Simulation summary

Within B3PW91, alpha-SnS (Pnma) (-1.5% uniaxial strain along [010]) is found to have a calculated band gap of 1.84 eV. Measurements on unstrained SnS (Pnma) find a band gap of 1.1 eV.

MgZn5Se6 (Cm) was studied in r2SCAN+D3(BJ), where its V/N equals 22.9 A^3/atom.